[LAK] stibivanite (Sb2VO5) (C2/c), spins alternating (001) planes (remark: doubtful: it includes the strain energy of another functional's geometry): ΔE with respect to the FM-initialized state = 0.17 meV per V atom
[DFT (LDA)] monoclinic S4Se2Sn2V (Cm), spin-restricted (remark: doubtful: it includes the strain energy of another functional's geometry): ΔE with respect to the FM-initialized state = -23.26 meV per V atom
[DFT (LDA)] trigonal SSe7V4 (P3m1), spin-restricted (remark: doubtful: it includes the strain energy of another functional's geometry): ΔE with respect to the FM-initialized state = -81.44 meV per V atom
[rMS-RPBEl] TaNbV2O6 (R3), spins alternating (0001) planes (remark: doubtful: it includes the strain energy of another functional's geometry): ΔE with respect to the FM-initialized state = 35.56 meV per V atom
[SCAN+rVV10] monoclinic HfS8SnV2 (P2/m), spin-restricted (remark: doubtful: it includes the strain energy of another functional's geometry): ΔE with respect to the FM-initialized state = 271.8 meV per V atom
[SOGGA] ZnVO3 (C2/c), no spin (remark: doubtful: it includes the strain energy of another functional's geometry): ΔE with respect to the FM-initialized state = 91.70 meV per V atom
[DFT-HSE06] orthorhombic F5SnV (Immm), spins antiparallel between neighbouring (110) planes (remark: doubtful: it includes the strain energy of another functional's geometry): ΔE with respect to the FM-initialized state = -44.92 meV per V atom
[DFT-PBEsol] orthorhombic BaSSe2V (Amm2), spin-restricted: ΔE with respect to the FM-initialized state = 40.70 meV per V atom
[r²SCAN+rVV10] orthorhombic NbO8TaV2 (Cmm2), spin-restricted (remark: doubtful: it includes the strain energy of another functional's geometry): ΔE with respect to the FM-initialized state = 798.2 meV per V atom
[SCAN+rVV10] trigonal S2Se4V2W (P3m1), spins antiparallel between neighbouring (11-20) planes (remark: doubtful: it includes the strain energy of another functional's geometry): ΔE with respect to the FM-initialized state = 104.4 meV per V atom
[DFT-r2SCAN] rhombohedral Pt2S6V (R-3), spins antiparallel between neighbouring (10-10) planes (remark: doubtful: it includes the strain energy of another functional's geometry): ΔE with respect to the FM-initialized state = -64.20 meV per V atom
[DFT-r2SCAN] Cs2NaVClF5 (I4mm), spins alternating (101) planes (remark: doubtful: it includes the strain energy of another functional's geometry): ΔE with respect to the FM-initialized state = -0.41 meV per V atom